According to r2SCAN, a Zn atom (bonded to 3 O; to 4 O without the defect; 2.55 Å from the defect) at interstitial H (charge -1; as a hydroxyl; nearest metals Ga at 2.3 Å, Zn at 2.6 Å, In at 2.8 Å, In at 2.8 Å and Zn at 2.9 Å) in amorphous InGaZnO4 of low density (5.53 g/cm³) (remark: such values missed their lab check; a learned potential made the glass; it may ionize in a larger cell; metals trap two of the electrons, and in HSE06 such forms are almost never as stable as charge +1; includes a lasting rearrangement of the glass; the sign means little, as η is near 1) has a nuclear quadrupole coupling constant C_Q of ⁶⁷Zn of 44.3 MHz and a quadrupolar asymmetry parameter η$_{Q}$ of 0.97.
According to HSE06 on r²SCAN geometries, a Zn atom (bonded to 4 O; 3.72 Å from the defect) at an O vacancy holding two H (charge +2; as one H on metal and a hydroxyl; the missing O was bonded to 4 Zn; nearest metals Zn at 2.1 Å, Zn at 2.2 Å, Zn at 2.3 Å, Zn at 2.8 Å and Zn at 3.7 Å) in amorphous Ga-Zn oxide (Ga:Zn = 1:5) (remark: such values missed their lab check; a learned potential made the glass) has a nuclear quadrupole coupling constant C_Q of ⁶⁷Zn of 21.0 MHz.
According to r2SCAN, a Zn atom (bonded to 4 O; 2.30 Å from the defect) at interstitial H (charge -1; as H on metal; nearest metals In at 1.8 Å, Zn at 1.9 Å, Zn at 1.9 Å, Zn at 2.3 Å and Ga at 3.2 Å) in amorphous indium gallium zinc oxide with an atomic ratio of In:Ga:Zn = 2:1:1 (remark: such values missed their lab check; a learned potential made the glass; usually not the lowest form at this charge) has a nuclear quadrupole coupling constant C_Q of ⁶⁷Zn of 15.2 MHz and a quadrupolar asymmetry parameter η$_{Q}$ of 0.51.
At the HSE06 on r²SCAN geometries level, a Zn atom (bonded to 4 O; 3.64 Å from the defect) at interstitial H (charge -1; as a hydroxyl; nearest metals Ga at 2.5 Å, Zn at 2.7 Å, In at 2.8 Å, Ga at 3.4 Å and Zn at 3.6 Å) in amorphous indium gallium zinc oxide with an atomic ratio of In:Ga:Zn = 1:1:4 (remark: such values missed their lab check; a learned potential made the glass; metals trap two of the electrons, and in HSE06 such forms are almost never as stable as charge +1; includes a lasting rearrangement of the glass) shows a nuclear quadrupole coupling constant C_Q of ⁶⁷Zn of -18.7 MHz.
According to HSE06 on r²SCAN geometries, a Zn atom (bonded to 4 O; 2.78 Å from the defect) at an O vacancy holding two H (charge +2; as one H on metal and a hydroxyl; the missing O was bonded to 3 In and 1 Zn; nearest metals Zn at 2.1 Å, In at 2.1 Å, In at 2.2 Å, In at 2.7 Å and Zn at 2.8 Å) in In-Zn-O in the amorphous phase (In:Zn at. ratio 1:3) (remark: such values missed their lab check; a learned potential made the glass) has a nuclear quadrupole coupling constant C_Q of ⁶⁷Zn of 25.4 MHz.
According to HSE06 on r²SCAN geometries, a Zn atom (bonded to 4 O at 1.90 to 2.07 Å) in amorphous In-Ga-Zn oxide (In:Ga:Zn = 1:1:2) (defect-free, quenched sample 6) (remark: such values missed their lab check; a learned potential made the glass) has a nuclear quadrupole coupling constant C_Q of ⁶⁷Zn of 20.1 MHz.
According to r2SCAN, a Zn atom (bonded to 4 O at 1.88 to 2.04 Å) in Ga-Zn-O in the amorphous phase (Ga:Zn at. ratio 1:2) (non-defective cell, melt-quench realization 1) (remark: such values missed their lab check; a learned potential made the glass) has a nuclear quadrupole coupling constant C_Q of ⁶⁷Zn of -23.3 MHz and a quadrupolar asymmetry parameter η$_{Q}$ of 0.21.
At the HSE06 on r²SCAN geometries level, a Zn atom (bonded to 4 O; 3.05 Å from the defect) at interstitial H (charge -1; as a hydroxyl; nearest metals Zn at 2.5 Å, Zn at 2.5 Å, Zn at 2.6 Å, Zn at 2.8 Å and Zn at 3.0 Å) in amorphous indium gallium zinc oxide with an atomic ratio of In:Ga:Zn = 1:3:6 (remark: such values missed their lab check; a learned potential made the glass; it may ionize in a larger cell; metals trap two of the electrons, and in HSE06 such forms are almost never as stable as charge +1) shows a nuclear quadrupole coupling constant C_Q of ⁶⁷Zn of -23.8 MHz.
According to LAK on r²SCAN geometries, a Zn atom (bonded to 4 O; 2.91 Å from the defect) at interstitial H (charge -1; as H on metal; nearest metals In at 1.9 Å, In at 2.0 Å, In at 2.2 Å, Zn at 2.9 Å and In at 3.5 Å) in amorphous In-Ga-Zn oxide (In:Ga:Zn = 5:1:6) (remark: such values missed their lab check; a learned potential made the glass; usually not the lowest form at this charge; includes a lasting rearrangement of the glass) has a nuclear quadrupole coupling constant C_Q of ⁶⁷Zn of -10.4 MHz.